DFT results

CuZrF6 (P-1) was studied in r²SCAN, where its ΔE_f equals -3.17 eV atom⁻¹.

triclinic C2N2Cl4 (P-1) was studied in r2SCAN+D4, where its ΔE_f equals 0.03 eV atom⁻¹.

Within r²SCAN, orthorhombic IrMn2 (Pnma) is found to have a density of 12.07 g/cm3, a ΔE vs. competing phases of -7 meV atom⁻¹, an E_coh of 4.93 eV atom⁻¹ and a density of states at the Fermi level of 0.45 per eV per atom.

Within HSE, monoclinic Lu2SrO4 (P2/m) is found to have a net magnetic moment μ of 0.00 μB per atom.